DFT results

ordered In2.5Ga0.5S4 [No. 82]
functional: HSE06
volume: 23.4 Å³ per atom

MgZn7S4O4 [Cm]
functional: SevenNet-l3i5 (machine-learned potential)
volume: 16.0 Å³ per atom